tsumoite (BiTe)
functional: rVV10
Voigt–Reuss–Hill shear modulus: 19.28 GPa
VRH Young's modulus: 48.81 GPa
C11: 67.34 GPa
C12: 20.03 GPa
C13: 25.05 GPa
C33: 42.87 GPa